[r2SCAN+rVV10] Ni₂SnSb [P6̄m2], neutral missing antimony atom, cell size N_atoms = 32: density of states N(E) averaged over approximately EF ± 0.4 eV = 0.499 states/eV per atom